Calculations on an O atom (neighbours Zn at 1.87 Å (which has 4 O), Zn at 2.01 Å (5 O), In at 2.18 Å (6 O), In at 2.18 Å (6 O)) in amorphous In-Zn mixed oxide with a molar In-to-Zn ratio of 1:1 (defect-free, quenched sample 3, 1 eV broadening, energy scale calibrated to ZnO's measured peak) with r2SCAN with half a core hole (remark: such values missed their lab check; a learned potential made the glass) yield a X-ray absorption onset E_onset at the O K edge (0.25 Mb criterion) of 531.95 eV, an E_centroid (O K-edge XAS, 528–548 eV) of 538.63 eV, a photon energy of the 1st of 2 absorption maxima at the oxygen K edge of 534.2 eV and a hν at the 2nd of 2 O K-edge absorption maxima of 538.5 eV. With RPBE//rev-vdW-DF2, we obtain for the elementary step RuHCl3* + * → RuCl3* + H* on RuAl(100) with Al termination (remark: this method puts whole depositions too far uphill; a bond is so stretched that an adsorbate may be little more than its pieces) a ΔE of reaction with adsorbates at infinite separation of 0.67 eV. Calculations on tetragonal (P42/nmc) Hf0.5Zr0.5O2 with N on 3.12% of the anion sites and compensating vacancies on 1.56% of the O sites (clamped to the polar phase's (001) plane at 0% biaxial strain, in its own lowest orientation, one quasi-random Hf16Zr16O61N2 cell) with r2SCAN+rVV10 (remark: the tetragonal cell is distorted, and is tetragonal only on average) yield an average transverse effective charge Z*T of Hf of 5.24 e, an average transverse effective charge Z*T of Zr of 5.33 e, an average transverse effective charge Z*T of O of -2.67 e and an average transverse effective charge Z*T of N of -3.27 e. Calculations on Ni2GeP (No. 57) (r2SCAN structure, axes c < b < a) with r2SCAN with spin–orbit coupling + Boltzmann transport with a constant mean free path (remark: the same calculation in r2SCAN missed its lab check) yield a single-band carrier concentration at 295 K from the absolute value of the mean RH of 35.6 ×10²² cm⁻³ and a ratio of Hall mobility to mean free path (in nm) at 295 K of 0.168 cm²/Vs. With r2SCAN ΔSCF, we obtain for a Zn atom (with a share of the trapped electrons; neighbours O at 1.88, 1.99 and 2.09 Å; nearest metal Zn at 2.49 Å; 1.83 Å from the defect) at an O vacancy (charge 0; the missing O was bonded to 1 Ga and 3 Zn; nearest metals Zn at 1.3 Å, Zn at 1.6 Å, Zn at 1.8 Å, Ga at 2.3 Å and Zn at 3.3 Å) in amorphous Ga-Zn mixed oxide with a molar Ga-to-Zn ratio of 1:5 (remark: not checked against measurements; a learned potential made the glass) a Zn 2p core-level binding energy shift relative to the Zn average in the defect-free film of -0.22 eV. With HSE, we obtain for Ga on Zn's site next to a vacancy of Zn in wurtzite ZnO (P63mc) (charge +1, spin 1, about Cs symmetry, nucleus: Zn with 4 O at 1.94 to 2.00 Å, 2.0 Å from the atom with the most spin, mean of 2 alike, the lower in isotropic coupling's size of 2 such) an eQV_zz/h (⁶⁷Zn) of 17.1 MHz, an EFG asymmetry parameter η of 0.35, an integrated spin magnetization in the atom's Voronoi volume of 0.005 electrons, a spin-up minus spin-down s occupation in the atom's PAW sphere of -0.005 electrons, a p contribution to the site's PAW-sphere spin magnetisation of -0.006 electrons and an integrated d spin density inside the atomic PAW sphere of 0.016 electrons. With B2GP-PLYP-D3(BJ)//ωB97X-D3(BJ), we obtain for gaseous GeF3 (name: trifluorogermyl radical) (remark: not checked against measurements) a vertical IE of 11.47 eV, an adiabatic ionisation energy of 10.08 eV, a VEA of 2.94 eV, an adiabatic electron affinity (AEA) of 3.74 eV and a negative-ion vertical detachment energy of 4.42 eV. With GGA-PBEsol, we obtain for the band of the antisymmetric Ge-H stretch of GeH3 bonded to Ge (2 modes per cell) at the reacting site after the step GeH4(g) + Cl* → GeH3* + HCl(g) (at a surface Ge atom next to Si) on Si(001)(2×1)-Cl (2.4 nm² cell) (remark: the product may have lower forms) a mean internuclear distance r of the bonds taking part in the stretch of 1.530 Å.